DFT results

[r2SCAN meta-GGA] Tc2Al(1 1 0) surface in I4/mmm: surface energy σ = 2.6 J/m²
[r2SCAN+rVV10] Zr2SnO6 in P-3m1: net magnetization = 0.0 μ_B/atom
[optB86b-vdW] Cu5BeTe8Cl8 in Ibam (remark: the magnetic order is undecided): maximum local magnetic moment = 0.38 μ_B, magnetization = 0.02 T
[r2SCAN meta-GGA] Fe5BeB2(1 0 2) surface in I4/mcm: surface energy σ = 2.7 J/m²